Q: What does r2SCAN meta-GGA give for Ta14NbW [Cmmm]?
A: The CIELAB lightness L* is 70, the CIELAB a* is 7, the CIE b* is -3 and the C* (CIELAB color) is 7.

Task: estimate the r2SCAN+rVV10 result for triclinic C10H22O4SeSn2 [P-1].
Answer: computed direct gap E_g^dir 4.04 eV and bandgap calculated with spin–orbit coupling (SOC) 4.02 eV